First-principles data

Within r2SCAN meta-GGA, PdRhMn<sub>2</sub> [Fm-3m] (remark: the magnetic order is undecided) is found to have a magnetization M of 2.31 μB per atom.

Within PBE+U fit to orders, mean field, V2O3F [Pc] (transition: Curie) is found to have a T<sub>C</sub>^MFA (total-energy mapping) of 221 K.

Within r2SCAN+rVV10, MnLiSb [P4/nmm] is found to have a formation energy of -0.50 eV per atom.

Within constrained RPA (on PBEsol's bands without spin), VKOF<sub>3</sub> [Cmc2<sub>1</sub>] is found to have a Hubbard parameter U of the frontier d bands in the constrained random-phase approximation of 5.4 eV, a U/W (cRPA, frontier d bands) of 4.03 and an energy cost of moving an electron between two ions divided by the hopping broadening of its orbitals of 4.11.

Within r2SCAN+U+rVV10, K2Co2HCl5 [Pmm2] is found to have a max. atomic moment of 2.29 μB, a magnetization of 0.00 T and a ferromagnetic stabilization energy relative to the lowest competing magnetic order of -121 meV per magnetic atom.

Within r2SCAN+rVV10, MoCoLiCl<sub>6</sub> [Pnn2] is found to have a max. atomic moment of 2.46 μB, a magnetization of 0.00 T and a ferromagnetic stabilization energy relative to the lowest competing magnetic order of -89 meV per magnetic atom.

hexagonal ZnIn2S4 [P-3m1] was studied in HSE06 hybrid DFT, where its theoretical minimum direct energy gap equals 1.03 eV. When ZnIn2S4 (hexagonal, P63mc) is measured, the optical gap is 2.44 eV (powder, hydrothermal flower-like particles about 1 um across, approximate value, UV-vis diffuse reflectance).

NaBePO4 [I-4] was studied in DD-r2SCANH, where its theoretical energy gap equals 10.53 eV.

Within HSE06 hybrid DFT, TiCa<sub>2</sub>GeO<sub>6</sub> [P2<sub>1</sub>/c] is found to have a formation energy of -2.81 eV per atom.

ScLiS<sub>2</sub> [R-3m] was studied in PBEsol, fully quasi-harmonic, where its average linear CTE at 300 K from full quasi-harmonic PBEsol calculations equals 22.2 ppm/°C.

Al<sub>2</sub>Mg<sub>2</sub>CaN<sub>4</sub> [P4/m] was studied in DFT (PBE), where its bulk modulus equals 125 GPa.

IrYH<sub>6</sub> [R-3m] was studied in a learned potential, which relaxed it where DFT didn't, where its MLIP-optimized volume equals 8.13 Å³/atom, its MLFF formation energy at the MLFF-optimized geometry equals -0.462 eV per atom and its energy relative to competing phases after MLIP-only relaxation equals -38 meV atom⁻¹.

Within GW (G0W0 from r2SCAN), YLaS<sub>4</sub> [P2<sub>1</sub>] (start: r²SCAN) is found to have a theoretical energy gap of 1.37 eV.

Fe<sub>2</sub>NaCsO<sub>4</sub> [P2<sub>1</sub>] was studied in DFT (PBE), where its cell volume per atom equals 17.0 Å³/atom.

MoNaRbO<sub>4</sub> [P2<sub>1</sub>] was studied in r2SCAN meta-GGA, where its cell volume per atom equals 18.6 Å³/atom.

Within r2SCAN meta-GGA, InFe<sub>2</sub>Hf<sub>2</sub> [P4/mbm] is found to have a formation energy of -0.14 eV per atom.

Pt<sub>4</sub>Ti<sub>3</sub>Sb<sub>4</sub> [R3m] was studied in r2SCAN meta-GGA (remark: the magnetic order is undecided), where its max. atomic moment equals 0.74 μB, its magnetization equals 0.04 T, its magnitude of the spin polarization at the Fermi level equals 56 % and its ferromagnetic stabilization energy relative to the lowest competing magnetic order equals 0.0 meV per magnetic atom.

UO2Cl [Cmcm] was studied in r2SCAN meta-GGA, where its volumetric mass density equals 6.35 g/cm^3, its energy relative to the most stable decomposition products equals -26 meV atom⁻¹ and its cohesive energy of the solid equals 6.20 eV per atom.

Within r2SCAN+U, MnCsO<sub>2</sub> [I-4] is found to have a max. atomic moment of 3.45 μB, a magnetization of 0.62 T, a magnitude of the spin polarization at the Fermi level of 100 % and a ferromagnetic stabilization energy relative to the lowest competing magnetic order of 51.5 meV per magnetic atom.

Within r2SCAN meta-GGA, ZnMg<sub>2</sub>Li<sub>3</sub>N<sub>3</sub> [Imm2] is found to have a theoretical energy gap of 2.33 eV.

Ni<sub>9</sub>Hf<sub>6</sub>Sc<sub>4</sub> [P4/m] (non-spin-polarized) was studied in r2SCAN meta-GGA, where its cell volume per atom equals 16.4 Å³/atom.

FeTiGe [P-62m] was studied in r2SCAN meta-GGA, where its cell volume per atom equals 14.1 Å³/atom.

ErS<sub>2</sub> [I4/mcm] was studied in r2SCAN meta-GGA, where its volumetric mass density equals 6.40 g/cm^3, its energy relative to the most stable decomposition products equals 372 meV atom⁻¹ and its electronic density of states at the Fermi level N(E<sub>F</sub>) equals 0.56 per eV per atom.

Within DFT (PBE), UAg2Ge2 [I4/mmm] is found to have a formation energy of -0.04 eV per atom.